{"compound": "amorphous InGaZnO4 (cooled at 270 K/ps)", "system": "O atom (bonded to 2 In and 2 Ga; 3.30 Å from the defect) at an O vacancy holding one H (charge -1; as H on metal; the missing O was bonded to 2 In and 1 Zn; nearest metals In at 1.9 Å, In at 2.0 Å, In at 2.6 Å, Ga at 3.2 Å and Ga at 3.3 Å)", "method": "LAK on r2SCAN geometries", "remark": "such values missed their lab check; a learned potential made the glass; metals trap two of the electrons, and in HSE06 such forms are almost never as stable as charge +1; includes a lasting rearrangement of the glass", "quadrupole coupling C_Q of ¹⁷O [MHz]": 2.99}